First-principles data

a-InZnO (In:Zn = 1:2), In atom (bonded to 6 O; 3.66 Å from the defect) at an O vacancy (charge 0; the missing O was bonded to 4 Zn; nearest metals Zn at 1.6 Å, Zn at 1.7 Å, Zn at 1.8 Å, Zn at 2.4 Å and Zn at 3.4 Å); r²SCAN (remark: such values missed their lab check, which had only other elements; a learned potential made the glass; the sign means little, as η is near 1); quadrupole coupling constant C_Q of ¹¹⁵In -224 MHz; EFG asymmetry parameter η 0.96
wurtzite AlN (P6<sub>3</sub>mc), calcium-boron pair (Ca<sub>Al</sub>–B<sub>Al</sub>), charge +1, C1 symmetry, local vibrational mode: the 2nd highest of 2; r²SCAN (remark: may lie within the host's longitudinal optical band); ¹¹B→¹⁰B isotope shift of the harmonic frequency for the defect's B atom 25.8 1/cm
zinc-blende BP (F-43m), W on B's site, neutral, 1 unpaired electron; r2SCAN + T-matrix and Boltzmann transport (remark: this method missed its lab check; leaves out scattering by the defect's spin or reorientation; rough, as it's largely extrapolated to long waves; rough, as its electronic state depends on the k-points; the force constants are rough; sensitive to a small gap between the defect's levels); k<sub>L</sub> (300 K, defect conc. 1e21 cm⁻³) 26.0 W/(m K)
a-InGaZnO<sub>4</sub> with 6.9 surface OH sites per nm², band of the antisymmetric C-H stretch of CH3 bonded to Al (2 modes per cell) at the reacting site after the step O-H* + O-AlMe2* → (O)2AlMe* + CH4 (earlier: AlMe3 monomer binds at O-H and loses Me as CH4), 1.2 nm² supercell; GGA-PBEsol (remark: not checked against measurements; one small patch, and a learned potential made the glass; another conformer than in r2SCAN+rVV10; the product may have lower forms; rough, from few k-points); in-plane infrared intensity I<sub>x</sub> + I<sub>y</sub> per cell 21 km/mol
non-crystalline In–Ga–Zn oxide with [In]:[Ga]:[Zn] = 10:1:1, O atom (bonded to 2 In and 2 Zn at 1.92 to 2.24 Å), quenched sample no. 6, free of defects; r²SCAN (remark: such values missed their lab check; a learned potential made the glass); ¹⁷O quadrupole coupling C_Q (eQV_zz/h) 1.57 MHz; EFG asymmetry parameter η 0.36
gaseous SeOF, name: fluorooxoselenium; binary-encounter-Bethe (BEB) theory on G0W0 levels//ωB97X-D3(BJ) (remark: not checked against measurements); total electron-impact ionization cross section at 70 eV 6.00 Å²; total electron-impact ionization cross section at 100 eV 6.13 Å²; total electron-impact ionization cross section at 200 eV 5.23 Å²; total electron-impact ionization cross section at 500 eV 3.26 Å²; total electron-impact ionization cross section at 1000 eV 2.02 Å²
wurtzite GaN (P63mc), Mn on Ga's site next to Si on Ga's site, charge +1, Cs symmetry, local vibrational mode: the 8th highest of 8, in a phonon gap; r²SCAN (remark: its lab check passed, but had no case like this); harmonic wavenumber 387 1/cm; wavenumber ν̃ in the harmonic approximation (Si-30 replacing Si-28 on the defect's Si site) 382 1/cm
reaction HCl* → Cl* + H* on Ni-terminated δ-Ni2Si(100) (axes b < a < c) precovered with 5.7 Cl per nm², 1.05 nm² surface supercell; harmonic transition-state theory on optB88-vdW//rev-vdW-DF2 (remark: the same calculation in rev-vdW-DF2 missed its lab check on clean surfaces' barriers; an adsorbed state may be short-lived); log₁₀ of the forward rate constant k<sub>f</sub> (s⁻¹) at 200 °C 9.9; log₁₀ of the forward rate constant k<sub>f</sub> (s⁻¹) at 300 °C 10.6; log₁₀ of the forward rate constant k<sub>f</sub> (s⁻¹) at 400 °C 11.0
elementary step HCHO* → CH<sub>2</sub>* + O* on the Al/Cu-terminated θ-CuAl<sub>2</sub>(101) surface; rev-vdW-DF2 (remark: this method missed its lab check); transition-state energy relative to the adsorbed reactant 0.61 eV; transition-state energy referenced to the vapour-phase reactant -0.99 eV
gaseous PdF3, name: palladium trifluoride; binary-encounter-Bethe (BEB) theory on G0W0 levels//ωB97X-D3(BJ) (remark: not checked against measurements); Maxwellian electron-impact ionization rate coefficient at T<sub>e</sub> = 2 eV 4.3e-17 m³/s; Maxwellian electron-impact ionization rate coefficient at T<sub>e</sub> = 3 eV 6.1e-16 m³/s; Maxwellian electron-impact ionization rate coefficient at T<sub>e</sub> = 5 eV 5.9e-15 m³/s; Maxwellian electron-impact ionization rate coefficient at T<sub>e</sub> = 10 eV 4.2e-14 m³/s
theta-Al<sub>2</sub>O<sub>3</sub>, silicon-silicon pair (Si<sub>Al</sub>–Si<sub>Al</sub>), Cs-symmetric defect, net charge -2; RPBE at r2SCAN's lattice; average Si–O bond length (3 bonds) for the defect Si atom closer to its nearest O 1.671 Å; average distance to 3 neighbouring O atoms from the defect Si whose closest O is further away 1.765 Å
NH<sub>4</sub>⁺-assisted Si–O cleavage by aqueous HF<sub>2</sub>⁻ in the Si(OSiH<sub>3</sub>)<sub>3</sub>-OSiH<sub>3</sub> model of SiO<sub>2</sub>, 3 more waters included explicitly, 1 mol dm⁻³ etchant with its components already associated, proceeds associatively; ωB97M-V/SMD//B3LYP-D4 (remark: this method missed its lab check); free energy of activation ΔG<sub>act</sub> (25 °C, max. rise from reactants or any prior minimum) 60.5 kJ/mol; decadic logarithm of the Eyring–Polanyi rate per bond in s⁻¹ at 25 °C with the pre-formed etchant complex at 1 mol dm⁻³ 2.2
THF-ligated MoO<sub>2</sub>Cl<sub>2</sub> losing atomic Cl in the gas phase to form MoO<sub>2</sub>Cl(thf), thf: tetrahydrofuran; B2GP-PLYP-D3(BJ)//ωB97X-D3(BJ) (remark: not checked against measurements); bond dissociation energy D_0 3.62 eV
monoclinic HfO<sub>2</sub>, substitutional technetium impurity at the hafnium site, charge -2, spin 1/2, about C1 symmetry, nucleus: Hf with 7 O at 2.00 to 2.25 Å, 3.28 Å from the atom with the most spin; HSE; local spin population from Voronoi analysis 0.000 electrons
SiCl3CH2CHCH2 adsorbed on Ni/Si-terminated NiSi(010) (axes b < a < c); detailed balance with unit sticking on optB88-vdW//rev-vdW-DF2 (remark: the same calculation in rev-vdW-DF2 missed its lab check on binding energies); log10 of the thermal desorption rate constant k<sub>des</sub> in s⁻¹ at 200 °C -2.4; log10 of the thermal desorption rate constant k<sub>des</sub> in s⁻¹ at 300 °C 1.4; log10 of the thermal desorption rate constant k<sub>des</sub> in s⁻¹ at 400 °C 4.0
α-cristobalite SiO2(101) with 4.9 single silanols per nm², band of the O-H stretch of OH bonded to Hf (the highest in wavenumber of 3 such; one mode per cell) at the reacting site before the step Hf-O-H* + Ti(OMe)4 → Hf-O-Ti(OMe)3* + MeOH (earlier: HfCl4 binds at O-H and loses Cl as HCl, then H2O replaces the grafted group's Cl with OH, releasing HCl (three times)), 1.6 nm² cell; rev-vdW-DF2 (remark: such values missed their lab check in r2SCAN+rVV10); harmonic wavenumber 3804 1/cm
Ta-site Y in amorphous Ta<sub>75</sub>Si<sub>25</sub>, mean of the per-site values; PBEsol on r2SCAN geometries (remark: not checked against measurements; a learned potential made the glass); E<sub>f</sub> of the substitutional defect relative to bulk Y and bulk Ta 1.71 eV
bulk NiF<sub>2</sub> crystal (P42/mnm), etch reaction NiF2(s) + 2 pyridine(g) → NiF2(py)2(g) (py = pyridine); r2SCAN+rVV10 (remark: a structure isn't fully relaxed; another spin state is close in energy); overall energy of reaction per atom etched 0.60 eV
wurtzite-structure AlN containing 8.33 at.% calcium and 8.33 at.% titanium relative to total cations, (0001) film, in-plane biaxial strain +3%, a single quasi-random Al<sub>40</sub>Ca<sub>4</sub>Ti<sub>4</sub>N<sub>48</sub> configuration, best (lowest) unconstrained path found for reversing P in 48 f.u.; GGA-PBEsol (remark: not checked against measurements); ferroelectric switching energy barrier 57.5 meV per formula unit
clean NiO(100), reaction Ni* + B(CH3)3(g) → [1 B in Ni's place, with 1 CH3 adsorbed]* + Ni(CH3)2(g) at a top Ni atom (originally bonded to 5 O), surface unit cell of 1.38 nm²; rev-vdW-DF2//r2SCAN+rVV10 (remark: not checked against measurements; another spin state is close in energy); conversion energy ΔE<sub>conv</sub> 1.03 eV
B4 ZnO, substitutional antimony impurity at the zinc site, overall spin moment 0 μB when the defect charge is +3, 1 μB when it is +2, metastable arrangement when it is +2; HSE06 + one-dimensional multiphonon theory (remark: one charge is never the lowest (negative U); other routes probably dominate; the repulsion is overstated; such values missed their lab check badly, and real capture can be far faster); hole capture cross section by direct multiphonon emission at 300 K for the defect in charge state +2 1.1e-24 cm²; hole capture cross section by direct multiphonon emission at 450 K for the defect in charge state +2 1.3e-23 cm²; direct multiphonon hole capture coefficient at 300 K for the defect in charge state +2 9.7e-18 cm³/s
reaction [Cu(C<sub>3</sub>H<sub>4</sub>N<sub>2</sub>)<sub>2</sub>(H<sub>2</sub>O)<sub>4</sub>]²⁺ + C<sub>3</sub>H<sub>4</sub>N<sub>2</sub> ⇌ [Cu(C<sub>3</sub>H<sub>4</sub>N<sub>2</sub>)<sub>3</sub>(H<sub>2</sub>O)<sub>2</sub>]²⁺ + 2 H<sub>2</sub>O in aqueous solution, ligand, in any protonation state: imidazole; LC-ωPBE-D3(BJ)/SMD//B3LYP-D4 with no outer waters (remark: the same calculation in ωB97M-V/SMD missed its lab check; the method's mean absolute error on like measurements is 10.4 log units); log10 of the stability constant at 25 °C 8.0
a-InGaO (In:Ga = 1:2), O atom (bonded to 3 In; 3.49 Å from the defect) at interstitial H (charge -1; as H on metal; nearest metals In at 1.8 Å, In at 1.9 Å, Ga at 2.6 Å, Ga at 3.0 Å and Ga at 3.1 Å); r²SCAN (remark: not checked against measurements; a learned potential made the glass; usually not the lowest form at this charge; includes a lasting rearrangement of the glass; without the cell's charged background, about 0.2 eV higher per unit of positive charge; with the core hole its sign may differ); ΔE<sub>B</sub>(O 1s, initial state) with respect to the pristine-film O average -0.47 eV; initial-state O 1s core-level shift (CLS) from the same atom's binding energy in the pristine structure 0.06 eV
beta-SiC, phosphorus-carbon pair (P<sub>Si</sub>–C<sub>Si</sub>), 3C polytype, charge +1, Cs symmetry, local vibrational mode: the 2nd highest of 6, mostly of atoms other than the defect's C and P, in a phonon gap; r²SCAN; fraction of the mode's kinetic energy on a C atom 1.81 Å from the defect's P atom (larger fraction of 2 such atoms) 0.17; fraction of the mode's kinetic energy on one C atom 1.67 Å from the defect C atom 0.16; fraction of the mode's kinetic energy on one C atom 1.69 Å from the defect C atom 0.10; fractional contribution to the mode kinetic energy from a C atom in the neighbourhood of the defect 0.10; mode KE fraction on one C at 1.81 Å from defect P (lower of 2 values) 0.06; kinetic energy distribution (KED) fraction for the C atom in the defect 0.04
ordered In<sub>0.75</sub>Al<sub>0.25</sub>As (P-43m), substitutional silver impurity at the indium site, ordered alloy; HSE; most positive thermodynamically stable charge state 0.00 e
the reaction AlHCl* → AlCl* + H* on Al/Cu-terminated η2-CuAl(001) (axes b < c < a); r2SCAN+rVV10//rev-vdW-DF2 (remark: the same calculation in rev-vdW-DF2 missed its lab check); transition-state energy relative to the adsorbed reactant 0.75 eV
Co_2/β-Si<sub>3</sub>N<sub>4</sub>(10-10), NH<sub>2</sub> density 4.5 nm⁻², NH density 4.5 nm⁻², most stable isomer lying flat on the surface; r2SCAN+rVV10 (remark: may include a change of the surface itself); closest Co···Co contact within the cluster 2.37 Å; shortest distance to a surface N atom 2.18 Å; Bader net charge on the supported cluster (positive = electron-deficient) 0.06 e; net Hirshfeld spin moment of the cluster 4.0 Bohr magnetons; E<sub>adh</sub> (vs. isolated cluster at its as-adsorbed geometry, positive if bound) 2.27 eV
hydrogenated amorphous silicon, with 10% H (modelled as H12Si108), reaction Si-Si + CH3OH → Si-OCH3 + H-Si of one molecule with one Si-Si bond, at one 2.29 Å bond picked as typical, with the attacked Si bonded to 2 H and 2 Si, and the leaving Si to 4 Si at angles of 101°, 103° and 132° to the bond; PBE0-D3(BJ) on r2SCAN+rVV10 geometries (remark: barely checked against measurements; a learned potential made the glass; other bonds change too; probably about 0.2 eV too low, to judge by coupled cluster on molecules; the highest of 2 saddles; the attacked bond doesn't fully break; a higher saddle may lie on the way); activation energy relative to the molecule's lowest-energy state next to the bond 1.86 eV
clean (100) surface of germanium with p(2×2) ordering of buckled dimers, O atom (bonded to O, and to Ge of the surface; one of 2 alike) of intact adsorbed O2, adsorption density 0.78 nm⁻²; r2SCAN+rVV10 (remark: at best metastable, as a reacted form is lower); oxygen–oxygen bond length 1.47 Å; r(O_ads–Ge_surf) 1.87 Å; vertical position with respect to the top non-H surface atom prior to adsorption 1.2 Å
gaseous P(OMe)3, name: trimethoxyphosphine; G0W0@ωB97X-D3(BJ)//ωB97X-D3(BJ); binding energy of occupied level 7 counted down from the HOMO, degenerate levels counted once 13.2 eV; binding energy of occupied level 8 counted down from the HOMO, degenerate levels counted once 15.1 eV; binding energy of occupied level 9 counted down from the HOMO, degenerate levels counted once 15.4 eV; binding energy of occupied level 10 counted down from the HOMO, degenerate levels counted once 15.8 eV; binding energy of occupied level 11 counted down from the HOMO, degenerate levels counted once 16.0 eV; binding energy of occupied level 12 counted down from the HOMO, degenerate levels counted once 16.4 eV
amorphous In-Ga-Zn oxide (In:Ga:Zn = 2:1:3), O atom (neighbours Zn at 2.10 Å (which has 5 O), In at 2.19 Å (5 O), In at 2.21 Å (5 O), In at 2.48 Å (6 O), In at 2.53 Å (6 O)), defect-free, quenched sample 7; r2SCAN ΔSCF (remark: not checked against measurements; a learned potential made the glass); E<sub>B</sub>(O 1s) − ⟨E<sub>B</sub>(O 1s, defect-free film)⟩ -0.11 eV
anatase (TiO<sub>2</sub>), substitutional vanadium impurity at the titanium site, total magnetic moment 1 μB for q = 0 and 2 μB for q = -1; HSE (remark: such energies were too low in their lab check); vertical optical ionization energy, electron to the conduction band, initial charge state -1 1.68 eV